Simulation summary

We ran r2SCAN meta-GGA on substitutional Ce on the Si site in β-Si3N4 and found that its closest cerium–nitrogen distance, charge state -2 is 2.19 Å and its off-centre displacement of the Ce atom at charge -2 is 0.29 Å.